Formula  Functional  Remark  Reactant Hf-C distance to the leaving group [angstrom]  Total Wiberg-Mayer bond order to the leaving ligand  Relaxed stretching force constant of the bond being broken [N/m]  net Bader charge on the leaving group in the reactant [e]  non-ZPE-corrected dissociation energy to fragments in their unrelaxed geometries [kJ/mol]
the gas-phase reaction HfMe → Hf + Me  PBE0-D3(BJ)  spin-orbit coupling is treated only roughly  2.134  1.01  220  -0.55  319